DFT results

cyclohexene adsorbed on bare Cu(111) (coverage 1.14 per nm², intact) was studied in r2SCAN+rVV10, where its Bader charge on the adsorbate (net, positive for electron loss) equals 0.01 e and its change in work function on adsorption (ΔΦ) equals -1.07 eV.

MoO2Br2 adsorbed on Mo(110) precovered with 10.7 NH per nm² (1.12 nm² cell) was studied in rev-vdW-DF2 (remark: the layer rearranges into a higher form than its reference, and a lower one may exist), where its Bader charge on the adsorbate (net) equals -1.37 e, its ΔΦ_ads equals 1.85 eV and its highest-frequency harmonic mode of the adsorbate equals 932 cm^-1.

AlMe2Cl adsorbed on amorphous SiO2 with 4.1 F per nm² (not dissociated, surface concentration 0.69E14 cm-2) was studied in r2SCAN+rVV10 (remark: one small patch, and a learned potential made the glass; the surface is metastable, as it has a lower form; at best metastable, as a reacted form is lower in r2SCAN+rVV10), where its Bader charge on the adsorbate (net, positive for electron loss) equals 0.05 e and its ΔE_vac on adsorption equals 0.06 eV.

Within rev-vdW-DF2, the CFO adsorbate on Ru(0001) (remark: some starts fell apart, so it may be short-lived) is found to have a Bader charge on the adsorbate (net) of -0.51 e, an adsorbate-induced work function change, one adsorbate per 1.02 nm² of 0.24 eV and a highest-frequency harmonic mode of the adsorbate of 1402 cm^-1.